DFT results

RPBE predicts that HCl over Pt(111) partly covered by a (2×2) O adlayer of one-quarter monolayer in fcc threefold hollows (undissociated, 0.94 molecules/nm²) (remark: not checked against measurements; at best metastable, as a reacted form is lower in r2SCAN+rVV10) has an adsorption energy, negative when adsorption is favourable of -0.06 eV.
rev-vdW-DF2//r2SCAN+rVV10 gives SiH2Cl2 adsorbed on bare rutile-phase TiO2(110) (undissociated, 0.87 molecules/nm²) (remark: not checked against measurements; depends on the slab's thickness; at best metastable, as a reacted form is lower in r2SCAN+rVV10) an adsorption energy, negative when adsorption is favourable of -0.69 eV.
vdW-DF2 predicts that HNMe2 adsorbed on Ir(111), with a quarter layer of O in fcc hollows (2×2) (undissociated, 0.98 molecules/nm²) (remark: not checked against measurements) has an adsorption energy, negative when adsorption is favourable of -1.22 eV.
HSE06-D3//r2SCAN+rVV10 predicts that AlMe2Cl adsorbed on amorphous SiO2 with 2.1 OSiMe3 and 2.1 OH per nm² (undissociated, 0.69 molecules/nm²) (remark: not checked against measurements; distant slab atoms move, so it may depend on the cell's size; one small patch, and a learned potential made the glass; counts from the monomer, though the vapour can be largely dimers; the surface is metastable, as it has a lower form) has an adsorption energy, negative when adsorption is favourable of -1.40 eV.
rev-vdW-DF2//r2SCAN+rVV10 predicts that Zr(NEtMe)4 adsorbed on Si(100)-(2×1), with one OH and one H on each dimer, and every OH on the same side of the row (undissociated, 0.42 molecules/nm²) (remark: not checked against measurements; at best metastable, as a reacted form is lower in r2SCAN+rVV10) has an adsorption energy, negative when adsorption is favourable of -0.99 eV.
rev-vdW-DF2 gives Ru(EtCp)2 adsorbed on Ru(0001) precovered with 3.8 NH per nm² (1.59 nm² cell) (remark: this method missed its lab check on clean surfaces) a surface binding energy of the adsorbate, Eb (negative if bound) of -0.97 eV and a shift in adsorption energy vs. the clean surface (positive if weaker) of 0.49 eV.
r2SCAN+rVV10 gives SiF4 adsorbed on fluorinated monoclinic HfO2(-111), with 18.3 F per nm² (coverage 0.76 per nm², intact) (remark: not checked against measurements; the surface is metastable, as it has a lower form) an adsorption energy, negative when adsorption is favourable of -0.47 eV.
rev-vdW-DF2//r2SCAN+rVV10 gives adsorbed C2H4 on amorphous Al2O3 at an OH coverage of 7.2 groups per nm² (undissociated, 0.90 molecules/nm²) (remark: not checked against measurements; one small patch, and a learned potential made the glass; the surface is metastable, as it has a lower form) an adsorption energy, negative when adsorption is favourable of -0.38 eV.
r2SCAN+rVV10 predicts that atomic Cl adsorbed on 4H-SiC(0001), with one H on each top Si atom (coverage 1.02 per nm²) (remark: not checked against measurements; at best metastable, as a reacted form is lower in r2SCAN+rVV10; a bond of the surface opens) has an adsorption energy, negative when adsorption is favourable of 0.01 eV and a ΔE_ads relative to ½ Cl2(g) of 1.32 eV.
ωB97M-V//r2SCAN+rVV10 predicts that a methanol molecule adsorbed on the clean (111) surface of Cu2O (undissociated, 0.81 molecules/nm²) has an adsorption energy, negative when adsorption is favourable of -1.42 eV.
r2SCAN+rVV10 predicts that HfI4 on β-Si3N4(0001) (6.0 F/nm², 6.0 NH/nm²) (undissociated, 0.67 molecules/nm²) (remark: not checked against measurements) has an adsorption energy, negative when adsorption is favourable of -0.58 eV.
rev-vdW-DF2//r2SCAN+rVV10 predicts that HCl adsorbed on Cl-terminated Ge(100)-(2×1) with one Cl per dimer atom (undissociated, 0.78 molecules/nm²) (remark: not checked against measurements) has an adsorption energy, negative when adsorption is favourable of -0.14 eV.
optB88-vdW//rev-vdW-DF2 predicts that SiH3CH3 adsorbed on Si-terminated ZrSi2(021) (axes c < a < b) (remark: the same calculation in rev-vdW-DF2 missed its lab check) has a surface binding energy of the adsorbate, Eb (negative if bound) of -0.50 eV and a formation energy referenced to gas-phase CH4, SiH4 and H2 of -0.26 eV.
r2SCAN+rVV10 predicts that SiH3(NMe2) adsorbed on Si0.5Ge0.5(100)-(2×1), with one H on each dimer atom (undissociated, 0.82 molecules/nm²) (remark: not checked against measurements; one random arrangement of the alloy) has an adsorption energy, negative when adsorption is favourable of -0.36 eV.
rev-vdW-DF2 gives MoF5 adsorbed on the Mo/N-terminated (001) surface of β-Mo2N (remark: this method missed its lab check) a surface binding energy of the adsorbate, Eb (negative if bound) of -5.48 eV and a formation energy, ΔE_form, using solid Mo, HF gas and H2 gas as references of -6.10 eV.
rev-vdW-DF2 gives SiF3CH3 adspecies on the Si termination of tetragonal MoSi2(112) (remark: this method missed its lab check) a surface binding energy of the adsorbate, Eb (negative if bound) of -0.30 eV and a ΔEf [CH4(g)/SiH4(g)/HF(g)/H2(g) reference] of -4.17 eV.
r2SCAN+rVV10//rev-vdW-DF2 predicts that Al(C2H5)I2 on Al-terminated θ-CuAl2(001) (remark: the same calculation in rev-vdW-DF2 missed its lab check) has a surface binding energy of the adsorbate, Eb (negative if bound) of -1.96 eV and an E_form using solid Al and CH4, HI and H2 gases as references of -2.42 eV.